Calculated properties

As in Al8Ga28N36 by HSE06 momentum matrix elements and transition energies -> coefficient of radiative electron capture 5.29 10⁻¹³ cm³/s